The (010) surface of BiIn₂Ag₃O₆ in C2/m (10.2 Å film) was studied in PBEsol+D3(BJ), where its EA equals 3.44 eV.
The (100) surface of CoSc₃C₄ in Immm (8.5 Å film) was studied in GGA-PBEsol, where its electron work function equals 3.94 eV.
Within GGA-PBEsol, the (101̄0) surface of RuRe in P3̄m1 (4.8 Å film) is found to have an electron work function of 4.98 eV.
Within optB88-vdW, PbSeO3 in P21/m is found to have a ΔH_f of -1.01 eV/atom. Experiment gives it a formation enthalpy of -537.6 kJ/mol (monoclinic, 298 K).